Computed values

According to r2SCAN+rVV10, the reaction Et2S2 → C2H5S* + C2H5S* (Et2S2 = diethyl disulfide) on bare Cu(111) slab (0.88 nm² cell) (remark: not checked against measurements) has a reaction energy to the adsorbed products, relative to the separated reactants of -2.94 eV.
According to rev-vdW-DF2//r2SCAN+rVV10, the reaction Ru(tmm)(CO)3 → Ru(tmm)(CO)2* + CO (Ru(tmm)(CO)3 = tricarbonyl(trimethylenemethane)ruthenium) at a full inhibitor layer of butanethiol (bound by BuSH + OH* → C4H9S* + H2O; 2.7 per nm²), less one molecule per cell, on a-TiO₂ with an OH site density of 4.1 sites/nm² (1.46 nm² cell) (remark: not checked against measurements; one patch of a glass that a learned potential made) has a reaction energy to the adsorbed products, relative to the separated reactants of 0.93 eV and an overall reaction energy, separated reactants to separated products of 1.05 eV.
At the rev-vdW-DF2 level, the dissociation of adsorbed CH₃C(CH)CH into adsorbed CH₃CCH and CH on the Si-terminated Mo₃Si(110) surface (remark: not checked against measurements) shows a ΔE_rxn (species adsorbed separately) of 0.70 eV.
According to rev-vdW-DF2, the reaction SiClF* → SiCl* + F* on Ni/Si-terminated NiSi(010) (axes b < a < c) (remark: not checked against measurements) has a ΔE_rxn (species adsorbed separately) of -0.30 eV.
At the rev-vdW-DF2 level, H₂* cracking to 2 atomic H* on a TiN(100) slab with an N/Ti mixed termination (remark: not checked against measurements) shows a ΔE_rxn (species adsorbed separately) of 0.61 eV.
According to rev-vdW-DF2//r2SCAN+rVV10, the reaction O-H* + Mo(NtBu)2(NMe2)2 → O-Mo(NtBu)2(NMe2)* + HNMe2 (Mo(NtBu)2(NMe2)2 = bis(tert-butylimido)bis(dimethylamido)molybdenum) at a full inhibitor layer of ethanol (bound by EtOH + OH* → C2H5O* + H2O; 5.4 per nm²) on a-Al₂O₃ with an OH site density of 7.2 sites/nm² (1.11 nm² cell) (remark: not checked against measurements; a surface atom is drawn up, over an unknown barrier; one patch of a glass that a learned potential made; the separated products may be too high; the slab has a lower form) has an overall reaction energy, separated reactants to separated products of 1.29 eV.
At the optB88-vdW//rev-vdW-DF2 level, the reaction step from MoO₂Br₂* and AlH₂* to AlH₂Br* and MoO₂Br* on the Mo(110) facet (remark: this method puts whole depositions too far uphill) shows a ΔE_rxn (species adsorbed separately) of 0.15 eV.
According to rev-vdW-DF2, WO(OH)* → WO* + OH* on Si-terminated tetragonal WSi₂(112) (remark: this method puts whole depositions too far uphill) has a ΔE_rxn (species adsorbed separately) of -0.26 eV.
At the rev-vdW-DF2 level, the reaction CHCHCHCHC* + O* → CHCCHCHC* + OH* on W(110) (remark: not checked against measurements) shows a ΔE_rxn (species adsorbed separately) of 0.44 eV.
According to optB88-vdW//r2SCAN+rVV10, the reaction N-H* + Ru(EtCp)2 → N-Ru(EtCp)* + EtCpH (Ru(EtCp)2 = bis(ethylcyclopentadienyl)ruthenium) at a full inhibitor layer of butyltrihydroxysilane (bound by Si(nBu)(OH)3 + NH2* → SiC4H11O3* + NH3; 3.4 per nm²), less one molecule per cell, on amorphous Si₃N₄ with 4.3×10¹⁴ cm⁻² NH₂ and 4.3×10¹⁴ cm⁻² NH (1.16 nm² cell) (remark: not checked against measurements; its edge-sharing tetrahedra may be unusually reactive; one patch of a glass that a learned potential made; the reference layer relaxed to a lower form; the separated products may be too high; the slab has a lower form) has an overall reaction energy, separated reactants to separated products of 2.00 eV.
At the r2SCAN+rVV10//rev-vdW-DF2 level, H₂* → 2 H* on CH-precovered Ir(111) (7.8 CH/nm²) (1.03 nm² cell) (remark: not checked against measurements) shows a ΔE_rxn (species adsorbed separately) of -0.76 eV.
At the optB88-vdW//rev-vdW-DF2 level, splitting off of C from adsorbed CH₂C, leaving adsorbed CH₂, on Si-terminated tetragonal MoSi₂(112) (remark: not checked against measurements; the surface itself rearranges) shows a ΔE_rxn (species adsorbed separately) of 0.78 eV.
At the HSE06-D3(BJ)//r2SCAN+rVV10 level, the reaction N-H* + Hf(NMe2)4 → N-Hf(NMe2)3* + HNMe2 (Hf(NMe2)4 = tetrakis(dimethylamido)hafnium) on (3 NH₂ + 1 NH₃) per 4 top Al atoms on AlN(0001) (1.00 nm² cell) (remark: not checked against measurements; includes a surface proton's move; the polar slab has an unscreened field) shows an overall reaction energy, separated reactants to separated products of -1.40 eV.
At the HSE06-D3(BJ)//r2SCAN+rVV10 level, the reaction Cl* + H* → HCl(g) (recombinative desorption) at neighbouring atoms of two dimers in one row (Si-Cl and Si-H) on otherwise clean Si(001)-2×1 (2.36 nm² cell) (remark: not checked against measurements) shows a reaction energy ΔE_r to the isolated products of 2.67 eV.
At the rev-vdW-DF2//r2SCAN+rVV10 level, the reaction Ru(EtCp)2 → C14H17Ru* + H* (by C-H scission, and then H2O leaves to the gas; Ru(EtCp)2 = bis(ethylcyclopentadienyl)ruthenium) at a full inhibitor layer of (dimethylamino)trimethylsilane (bound by SiMe3(NMe2) + H* → SiC3H9* + C2H7N; 2.8 per nm²), less one molecule per cell, on Cu2O(100) with 5.6 bridging OH per nm² (a model of copper's native oxide) (1.43 nm² cell) (remark: not checked against measurements) shows a reaction energy to the adsorbed products, relative to the separated reactants of 0.48 eV and an overall reaction energy, separated reactants to separated products of 1.07 eV.
According to optB88-vdW//rev-vdW-DF2, Ni–ligand bond breaking in Ni(CH₃N(CH₂)CH₂CH₂N(CH₃)CH₃)Cl₂* to produce NiCl₂* + CH₃N(CH₂)CH₂CH₂N(CH₃)CH₃* on the Al/Ni-terminated NiAl(110) slab (remark: this method puts whole depositions too far uphill) has a ΔE_rxn (species adsorbed separately) of -0.16 eV.
At the rev-vdW-DF2 level, the surface reaction CH₂CHCH₂(ads) + O(ads) → CH₂CHCH(ads) + OH(ads) on Ru(0001) (remark: not checked against measurements) shows a ΔE_rxn (species adsorbed separately) of 0.41 eV.
At the rev-vdW-DF2//r2SCAN+rVV10 level, the reaction O-[C4H12NSi]* + HfCp2Me2 → O-Hf(C5H5)2Me* + [C4H12NSi]Me (HfCp2Me2 = bis(cyclopentadienyl)dimethylhafnium) at a full inhibitor layer of bis(dimethylamino)dimethylsilane (bound by SiMe2(NMe2)2 + H* → SiC4H12N* + C2H7N; 1.7 per nm²), less one molecule per cell, on amorphous HfO2 with 6.7 OH per nm² (1.19 nm² cell) (remark: not checked against measurements; one patch of a glass that a learned potential made; other bonds change too) shows a reaction energy to the adsorbed products, relative to the separated reactants of -0.84 eV and an overall reaction energy, separated reactants to separated products of -0.19 eV.
According to r2SCAN+rVV10//rev-vdW-DF2, the reaction NH2NH* → NHNH* + H* on Hf/N-terminated HfN(100) (remark: not checked against measurements; the program warned about an electronic state) has a ΔE_rxn (species adsorbed separately) of -0.49 eV.
According to r2SCAN+rVV10//rev-vdW-DF2, the reaction Ta((CH3)3CN)(N(CH3)2)2(NH2)* + H* → Ta((CH3)3CN)(N(CH3)2)(NH2)* + HN(CH3)2* on N-terminated ε-TaN(10-11) (remark: this method puts whole depositions too far uphill) has a ΔE_rxn (species adsorbed separately) of -0.40 eV.
At the HSE06-D3(BJ)//r2SCAN+rVV10 with a ωB97M-V cluster correction level, the etch step (*O)3Hf(OH) + HF(g) + H2O(g) → (*O)3HfF + H2O(g) + H2O(g) (HF replacing OH, with H2O as the proton's relay; Hf in place of the reacting Si atom) on α-cristobalite SiO₂(101) surface with 4.9 single silanols/nm² (1.63 nm² cell) (remark: not checked against measurements) shows an overall reaction energy (isolated reactants to isolated products) of -0.49 eV, a reaction energy ΔE_r (free reactants to adsorbed products, desorption excluded) of -1.53 eV and an energy required to desorb both gaseous products of 1.04 eV.
At the r2SCAN+rVV10//rev-vdW-DF2 level, the reaction CH3NH2* → CH3NH* + H* on Al/Sc-terminated Al3Sc(111) (remark: not checked against measurements) shows a ΔE_rxn (species adsorbed separately) of -0.36 eV.
According to optB88-vdW//rev-vdW-DF2, the formation of Me-amd* and O* from CH₃NC(CH₃)(O)NCH₃* on the (111) surface of rhodium (Me-amd: N,N'-dimethylacetamidinate) (remark: not checked against measurements) has a ΔE_rxn (species adsorbed separately) of -1.06 eV.
At the RPBE//rev-vdW-DF2 level, the reaction CHNH* → HCN* + H* on Si-terminated IrSi(011) (axes b < a < c) (remark: not checked against measurements) shows a ΔE_rxn (species adsorbed separately) of 0.74 eV.